formula  space group  system  experimental value  theory  bulk elastic modulus [GPa]
CoCu5  Cmmm  at 5 GPa  -  PBEsol  199
Ca₃AsClBr₂  P4/mmm  -  -  PET-OMat-S (machine-learned potential)  35
Fe₇Ru  Fm3̄m  -  -  PBEsol  244
Rb₃SeO₄F  I4/mcm  -  -  SevenNet-0 (machine-learned potential)  24
CaGdPTe  R3m  -  -  r2SCAN  58
VCu₃  Fm3̄m  -  -  N12  156
HfNi₆Ge₆  P6/mmm  -  -  HSE06  168
Na₂MgI₄  Cmmm  -  -  PBEsol  13
Pt₃Pd₄  R3  -  -  EAM (force field)  265
V₂Cr₄C₃N₃  P3m1  -  -  PET-OMat-S (machine-learned potential)  352
ScAlBr₆  Fm3̄m  -  -  PET-MAD-S 1.6+D3(BJ) (machine-learned potential)  39
tetragonal mercury(II) oxide  -  -  HgO (Pnma): bulk modulus = 44 GPa  rev-vdW-DF2  124
KInBiH  P3m1  -  -  r2SCAN  21
C₂H₈Cl₂N₄Se₂Zn  P1̄  -  -  MACE-MPA-0+D3(BJ) (machine-learned potential)  14
Hf3Zr2NbN6  P3m1  -  -  r2SCAN  278
Nb₃InC  Cmcm  -  -  PET-OMat-S (machine-learned potential)  154
TaW₃Ni₂  Cmmm  -  -  MACE-MPA-0 (machine-learned potential)  262
pyrite-type iridium(IV) sulfide  -  -  -  r2SCAN  181
CdO  Fm-3m  -  bulk modulus = 140 GPa  rev-vdW-DF2  132
Au₂TeBr₆  R3̄  -  -  rev-vdW-DF2  19
Ni₅PbGe  P4/mmm  -  -  r2SCAN  166
MgAg₂SnTe₃Se  Ama2  -  -  PET-OMat-S (machine-learned potential)  36
Fe₈Rh₃Pd₂Ni₃  Amm2  -  -  MACE-MPA-0 (machine-learned potential)  167
ZrRuCoAl  F4̄3m  in the unit cell of ZrRuCoGa  -  PBEsol  197
Ba5Bi2OS  P4/mmm  -  -  r2SCAN  36
CoPt₅Si₃  I4̄m2  -  -  PBEsol  231
CuTa2Sb3  P-4m2  -  -  PBEsol  141
TiTcNiAl  F4̄3m  in the unit cell of TiTcPtAl  -  PBEsol  145
BiAt3  R-3  -  -  vdW-DF2  10
V₆InSn  Pm3̄  -  -  SevenNet-l3i5 (machine-learned potential)  156
CuFeSb  P4/nmm  -  -  PBEsol  115
niobium monoboride  Pnma  -  -  PET-OMat-S (machine-learned potential)  262